Calculated properties

Crystal & Symmetry & Case & Theory & DOS within ~0.2 eV of EF [states/eV per atom] \\
\hline
(10-10) Au2Pd2Mo surface & P-3m1 & 7.2 Å film & HSE12s & 0.499 \\
Zr3Au3Cu2 & P-62m & - & r2SCAN & 0.933 \\